| Crystal | System | Method | Remark | Result |
|---|---|---|---|---|
| Ru(acac)2* + H* → Ru(acac)* + Hacac* on Ru(10-11) | Hacac: acetylacetone (enol), acac: acetylacetonate | harmonic transition-state theory on r²SCAN+rVV10//rev-vdW-DF2 | the same calculation in rev-vdW-DF2 missed its lab check on barriers; close to its periodic image, so may depend on the cell's size; only an estimate, as no saddle converged | log10 kb (s⁻¹ per site, unit coverages) at 300 °C 0.0 |
| N_Ta in Al3Ta(110) (Al-terminated, site depth 1.3 Å) | N relaxes off the site | rev-vdW-DF2 | this method missed its lab check on pure metals | ΔE_sub (N from NH3(g) − 3/2 H2(g), Ta to Ta(s)) 2.00 eV; ΔE_seg (this site minus the equivalent site at 4.0 Å depth) 0.06 eV |